Simulation summary

When orthorhombic FeBrF2 (space group Immm) is calculated with r²SCAN with spin-orbit coupling in second variation, the μ_orb of the most magnetic atom (r2SCAN) is 0.035 Bohr magnetons.

We ran r²SCAN with spin-orbit coupling in second variation on tetragonal K2AuCrF6 (space group I4/mmm) and found that its μ_orb of the most magnetic atom (r2SCAN) is -0.032 Bohr magnetons.

When Pb2FeIF6 (space group P321) is calculated with r²SCAN with spin-orbit coupling in second variation, the μ_orb of the most magnetic atom (r2SCAN) is 0.067 Bohr magnetons.

When rhombohedral FeInO3 (space group R3m) is calculated with r²SCAN with spin-orbit coupling in second variation, the μ_orb of the most magnetic atom (r2SCAN) is 0.013 Bohr magnetons.